tetragonal Be4ZnSe2Te3 (I-4m2) by GGA-PBEsol => bulk modulus B0 64 GPa
tetragonal Zn2Ir2LaB (P4/mmm) by MACE-MPA-0 (machine-learned potential) => bulk modulus B0 143 GPa
rhombohedral Cs2SN2 (R-3m) by DD-r2SCANH => theoretical lowest direct bandgap 2.627 eV
trigonal SnCsO6I (P312) by PBEsol+D3 => theoretical energy band gap 2.08 eV
Sn3Si5GeC3 (Cm), +3% biaxial strain in the (001) plane, other dimensions held by HSE06 => strain energy 26.13 meV/atom, avg. in-plane stress (+ = tension) 7.193 GPa
Cu2GeTe3 (Imm2), -0.75% uniaxial strain along [001] by GGA-PBEsol => frequency of the lowest Γ-point optical mode (negative values denote imaginary frequencies) 45.88 cm-1
rhombohedral GaAl2P3 (R3) by r²SCAN => εs 10.1
trigonal GaB2P3 (P3m1) by GGA-PBEsol => bulk modulus B0 124 GPa